At the DFT-r2SCAN level, the Ti-Nb-In compound Ti$_6$NbIn [Pm$\bar{3}$, No. 200] shows a largest spin-wave velocity of 15 km/s.

At the DFT-r2SCAN level, the Ti-Rh-Pt compound Ti$_3$Rh$_2$Pt [P4/mmm, No. 123] shows a largest spin-wave velocity of 7.5 km/s.